Computed values

With RPBE//r2SCAN+rVV10, we obtain for the etch step (*N)2(*NH)Si(NH2) + H2O(g) → (*N)2(*NH)Si(OH) + NH3(g) (H2O replacing NH2) on β-Si3N4(0001) with 6.0 NH2 and 6.0 NH per nm² (1.50 nm² cell) (remark: not checked against measurements) an E_ads of the reactant prior to reaction (more negative = stronger binding) of -0.13 eV, an E_rxn, isolated reactants to isolated products of -0.75 eV, a reaction energy with products still adsorbed, relative to the separated reactants of -0.55 eV and a desorption energy (E_des) of the gas-phase product of -0.21 eV.
Calculations on the CH₃CH(CH₃)C(CH₃)CH₃ adsorbate on Ru(101̄1) with rev-vdW-DF2 yield a minimum bond length from adsorbed-species carbon to surface ruthenium of 2.18 Å, a minimum bond length from adsorbed-species hydrogen to surface ruthenium of 1.79 Å, a max. C-C bond length (adsorbate) of 1.53 Å and a C-H bond length of the adsorbed species of 1.29 Å.
Calculations on CaTiO₃ perovskite (pseudomorphic (111) layer, equibiaxial strain -2%, crystal symmetry P21/c) with HSE06 on r2SCAN+rVV10 geometries (remark: not checked against measurements) yield a calculated band-gap energy of 4.0 eV.
With r²SCAN, we obtain for the complex formed by a C substitutional on O and a N substitutional on O in baddeleyite-type hafnia (ground-state structure at each charge state q) (remark: not checked against measurements) a (2+/3+) level relative to the valence band maximum of 2.08 eV, a pressure coefficient of ε(+3/+2) − EV of -11 meV/GPa and a d(EC − ET)/dp, +3/+2 level of 17 meV/GPa.
With harmonic transition-state theory on r2SCAN+rVV10//rev-vdW-DF2, we obtain for the reaction Al(CH3CH(CH2)CH3)3* → Al(CH3CH(CH2)CH3)2* + CH3CH(CH2)CH3* on Al-terminated θ-CuAl2(001) precovered with 1.1 acac per nm² (1.83 nm² cell, acac: acetylacetonate) (remark: the same calculation in rev-vdW-DF2 missed its lab check on clean surfaces' barriers; the surface itself rearranges; the barrier may be too high, as the path starts above the reactants' lowest state; the layer rearranges into a higher form than its reference, and a lower one may exist; may be too fast, as any rise to the separated fragments isn't counted) a log10(kf/s⁻¹) at 200 °C of 5.8, a log10(kf/s⁻¹) at 300 °C of 6.9 and a log10(kf/s⁻¹) at 400 °C of 7.7.
With r²SCAN, we obtain for a Zn atom (bonded to 4 O; to 5 O without the defect; 2.33 Å from the defect) at interstitial H (charge -1; as a hydroxyl; nearest metals Zn at 2.2 Å, Zn at 2.3 Å, Zn at 2.4 Å, Zn at 2.6 Å and In at 2.8 Å) in amorphous ternary oxide containing indium and zinc in a mole ratio of 1 to 3 (remark: such values missed their lab check; a learned potential made the glass; it may ionize in a larger cell; metals trap two of the electrons, and in HSE06 such forms are almost never as stable as charge +1) a QCC C_Q for Zn-67 of 15.0 MHz and a ηQ of 0.65.
Calculations on the band of the Ge-H stretch of GeH2 bonded to two Si (the lower in wavenumber of 2 such; one mode per cell) at the reacting site before the step Cl* + H* → HCl(g) (with one atom from each of two neighbouring top atoms that aren't dimerised (GeH-Cl and GeH-H); each site atom also has an outer H) on otherwise H-covered Si(001)-2×1 (2.4 nm² cell) with GGA-PBEsol yield a mean internuclear distance r of the bonds taking part in the stretch of 1.548 Å.
Calculations on an In atom (bonded to 4 O; to 5 O without the defect; 2.60 Å from the defect) at an O vacancy (charge 0; the missing O was bonded to 3 In and 1 Ga; nearest metals In at 1.7 Å, Ga at 1.8 Å, In at 2.4 Å, In at 2.6 Å and Zn at 3.3 Å) in amorphous InGaZnO4 of low density (5.53 g/cm³) with LAK on r2SCAN geometries (remark: such values missed their lab check, which had only other elements; a learned potential made the glass; the sign means little, as η is near 1) yield a ¹¹⁵In quadrupolar coupling constant C_Q of 181 MHz.
Calculations on the decomposition of surface-bound OSiO to surface-bound SiO and oxygen adatom on Mo(321) with rev-vdW-DF2 (remark: this method missed its lab check) yield an Ea from the adsorbed reactant of 0.29 eV.
With r2SCAN ΔSCF on r2SCAN+rVV10 geometries, we obtain for a C atom (bonded to H, O and 2 C) of intact adsorbed AlMe2(OiPr) on clean C54 TiSi₂(001) surface (at a coverage of 0.64/nm²) (remark: not checked against measurements; the thin slab distorts; the surface is metastable, as it has a lower form; a bond of the surface opens) a core-level C 1s binding-energy shift (relative to C bonded to H, O and 2 C in gaseous AlMe2(OiPr), after adding the adsorbate-free surface's work function) of -1.18 eV, an initial-state part of the C 1s shift (relative to C bonded to H, O and 2 C in gaseous AlMe2(OiPr), after adding the adsorbate-free surface's work function) of 0.75 eV and a final-state (screening) part of the C 1s shift (relative to C bonded to H, O and 2 C in gaseous AlMe2(OiPr), after adding the adsorbate-free surface's work function) of -1.93 eV.
Calculations on the acid ionization C₆H₁₀N₃O₂⁺(aq) ⇌ H⁺(aq) + C₆H₉N₃O₂(aq) (ligand, in any protonation state: L-histidinate) with PBE0-D3(BJ)/SMD//B3LYP-D4 with 12 explicit outer waters (remark: the method's mean absolute error on like measurements is 1.6 log units) yield an acid ionization constant (pK_a) at 25 °C of 5.6.
Calculations on the reaction Hf(NH2)Cl4* → HfCl4* + NH2* on Hf/N-terminated HfN(100) with harmonic transition-state theory on RPBE//rev-vdW-DF2 (remark: the program warned about an electronic state) yield a log10(kf/s⁻¹) at 200 °C of 0.7, a log10(kf/s⁻¹) at 300 °C of 2.8, a log10(kf/s⁻¹) at 400 °C of 4.3 and a base-10 logarithm of the per-site reverse rate constant in s⁻¹ at 300 °C and unit coverages of 6.9.
With transition-state theory on r2SCAN+rVV10, we obtain for (cyclopentadienyl)tris(dimethylamido)hafnium adsorbed on a full inhibitor layer of (dimethylamino)trimethylsilane (bound by SiMe3(NMe2) + H* → SiC3H9* + C2H7N; 2.8 per nm²), less one molecule per cell, on a-SiO₂ with a surface OH coverage of 4.1 per nm² (1.45 nm² surface unit cell) (remark: not checked against measurements; one patch of a glass that a learned potential made; the slab has a lower form; with estimated vibrations) a molecular desorption activation energy from the local Arrhenius slope at 250 °C of 0.66 eV, a log10 of the attempt frequency for molecular desorption in s⁻¹ at 250 °C of 19.1, a 150 °C rate constant for desorption as the intact molecule, as log10(k/s⁻¹) of 11.2 and a 250 °C rate constant for desorption as the intact molecule, as log10(k/s⁻¹) of 12.7.
With LDA, we obtain for 6.25 cat.% Y + 6.25 cat.% Ga co-doped tetragonal ZrO₂ (P42/nmc) with compensating O vacancies on 3.12% of O sites (unstressed, disorder represented by a single Zr₂₈Y₂Ga₂O₆₂ quasirandom cell) (remark: not checked against measurements) a pseudocubic short-axis length of 5.038 Å, an intermediate edge length of the pseudocubic cell of 5.070 Å and a largest pseudocubic lattice parameter of 5.072 Å.
Calculations on a single Ru adatom on graphene under 3% of biaxial tension with transition-state theory on PBEsol with r2SCAN+rVV10's prefactor (remark: the same calculation in r2SCAN+rVV10 missed its lab check on barriers) yield a hopping rate per path in the easiest direction at 25 °C of 0.0016 s⁻¹, a hopping rate per path in the easiest direction at 100 °C of 2.3 s⁻¹, a hopping rate per path in the easiest direction at 250 °C of 9400 s⁻¹ and a hopping rate per path in the easiest direction at 400 °C of 940000 s⁻¹.
With r²SCAN, we obtain for F in an interstitial position in hexagonal gallium nitride (charge -1, C3v symmetry, local vibrational mode: the 2nd highest of 4 found about its light atoms, mostly of atoms other than the defect's F, 2-fold degenerate) (remark: further local modes may be missing) a harmonic vibrational frequency of 797 cm-1.
Calculations on MoCl5 adsorbed on a full inhibitor layer of trichloro(propyl)silane (bound by Si(nPr)Cl3 + H* → SiC3H7Cl2* + HCl; 2.7 per nm²) on amorphous Al2O3 with 7.2 OH per nm² (1.11 nm² cell, gas at 10 Pa) with transition-state theory on optB88-vdW//r2SCAN+rVV10 (remark: not checked against measurements; one patch of a glass that a learned potential made; the slab has a lower form; with estimated vibrations) yield a log10 of the equilibrium fractional coverage by the intact molecule at 400 °C, ignoring reactions of -5.5.
With B2GP-PLYP-D3(BJ)//ωB97X-D3(BJ), we obtain for the gas-phase dissociative electron attachment e⁻ + Ge(OH)(dmamp) → Ge(OH) + dmamp⁻ (dmamp: 1-dimethylamino-2-methyl-2-propoxo) (remark: not checked against measurements) a 0 K thermochemical threshold energy of 2.68 eV.
With r²SCAN, we obtain for a Ti substitutional on Al in cubic NiAl (nickel monoaluminide) (Pm3̄m, no. 221) (CsCl prototype, 108 atoms in the defect-free supercell) (remark: the lone C has another site of nearly the same energy) a Ti Bader charge of 1.38 e, a nearest Ti–Ni separation of 2.48 Å, a displacement of Ti from the ideal lattice site of 0.00 Å, a coordination number of Ti of 8, a relaxation volume ΔV_rel of 3.5 Å^3 and a one-third of the trace of the elastic dipole tensor of 3.9 eV.
Calculations on an O atom (bonded to 3 In and 1 Zn; 2.71 Å from the defect) at an O vacancy holding one H (charge +1; as H on metal; the missing O was bonded to 3 In and 1 Zn; nearest metals In at 2.0 Å, In at 2.3 Å, In at 2.5 Å, Zn at 2.6 Å and Zn at 2.6 Å) in amorphous ternary oxide containing indium and zinc in a mole ratio of 1 to 1 with LAK on r2SCAN geometries (remark: such values missed their lab check; a learned potential made the glass) yield an oxygen-17 quadrupolar coupling C_Q of 3.00 MHz.
With r2SCAN with HSE06 band edges, we obtain for a Si substitutional on Ti in tetragonal perovskite BTO (growth conditions chosen to minimise the dopant's formation energy, chemical potentials of -7.38 eV (Si) and -8.22 eV (Ti) referenced to the elements) (remark: the perfect host is probably unstable at 0 K; not checked against measurements) a formation energy in the +2 charge state with the Fermi level at the valence band maximum of 0.18 eV, a formation energy in the 0 charge state with the Fermi level at the valence band maximum of 1.61 eV and a defect formation energy at mid-gap of 1.61 eV.
Calculations on the gas-phase reaction Rh(C5Me5)(cod) → Rh(C5Me5) + cod (cod: 1,5-cyclooctadiene) with a collision-limit estimate on ωB97M(2)//PBE0-D3(BJ) (remark: not checked against measurements) yield a log10(k∞,max/s⁻¹) at 200 °C of -25.4, a log10(k∞,max/s⁻¹) at 300 °C of -17.2 and a log10(k∞,max/s⁻¹) at 400 °C of -11.6.
With harmonic transition-state theory on RPBE//rev-vdW-DF2, we obtain for the reaction SiHI3* → SiHI2* + I* on Si-terminated ZrSi2(021) (axes c < a < b) (remark: no saddle, as the path falls straight to the products; the reactant is unbound in this method, so this means little) a log10(kf/s⁻¹) at 200 °C of 13.0, a log10(kf/s⁻¹) at 300 °C of 13.1 and a log10(kf/s⁻¹) at 400 °C of 13.1.
Calculations on an O atom (bonded to 2 In and 1 Ga; 3.20 Å from the defect) at an O vacancy (charge 0; the missing O was bonded to 2 In and 1 Ga; nearest metals Ga at 1.8 Å, In at 2.1 Å, In at 2.6 Å, In at 3.1 Å and In at 3.2 Å) in amorphous 10:1:1 indium-gallium-zinc oxide with HSE06 on r2SCAN geometries (remark: such values missed their lab check; a learned potential made the glass; it may ionize in a larger cell) yield an oxygen-17 quadrupolar coupling C_Q of 5.07 MHz.